First-principles data

* D019 GaMn₃, W_Ga, 1 of 6 replaced: BLYP (remark: not the ground state; doubtful: it includes the strain energy of another functional's geometry) substitution energy 0.78 eV
* monoclinic Pt₃Si, Pb_Si, 1 of 8 replaced: HSE06 hybrid DFT substitution energy 2.68 eV
* Y6Se2S3 [C2/m], La substituting for Y (next to 6 S), 1 in 18: PET-OMat-S (machine-learned potential) substitution energy -0.18 eV
* trigonal V₂TiHf₂S₁₀ [P3̄m1], Fe_V, 1 of 6 replaced: r2SCAN+rVV10 substitution energy 2.10 eV
* trigonal Ta₅HfN₆ [P3̄m1], B_N (site 3 of 3), 1 of 24 replaced: r2SCAN meta-GGA substitution energy 2.11 eV
* hexagonal CaSb [P6̄2m], Bi_Sb (site 2 of 2), 1 of 18 replaced: r2SCAN+D3(BJ) substitution energy 0.34 eV
* alpha-PbO2-type GeO₂, Cu_Ge, 1 of 8 replaced: r2SCAN meta-GGA substitution energy 5.41 eV
* tetragonal ZrScTe [P4/nmm], W_Sc, 1 of 8 replaced: optB88-vdW (remark: doubtful: it includes the strain energy of another functional's geometry) substitution energy 3.68 eV
* sulphotsumoite (Bi3Te2S), Bi-site Al (next to 3 S), 1 in 18: rVV10 substitution energy -0.66 eV
* Ba2GaSn6 [Fm-3m], Si substituting for Ga, 1 in 4: vdW-DF-cx (remark: doubtful: it includes the strain energy of another functional's geometry) substitution energy 0.71 eV
* tetragonal InNi₂Mg [P4/mmm], Cu_Mg, 1 of 8 replaced: DFT (PBEsol) substitution energy 0.63 eV
* LaPtGe3 [I4mm], Nd substituting for La, 1 in 5: DFT (PBEsol) substitution energy 0.28 eV
* tialite (TiAl₂O₅), In_Al, 1 of 12 replaced: r2SCAN meta-GGA (remark: doubtful: the cell isn't fully relaxed) substitution energy 4.62 eV
* orthorhombic Ag₂Ca [Imma], Y_Ca, 1 of 8 replaced: HSE06 hybrid DFT substitution energy 0.07 eV
* cubic PdSe₂, Be_Pd, 1 of 8 replaced: r2SCAN meta-GGA substitution energy 0.37 eV
* NiAs-type ScTe [P63/mmc], Hf substituting for Sc, 1 in 24: HSE06 hybrid DFT substitution energy 1.71 eV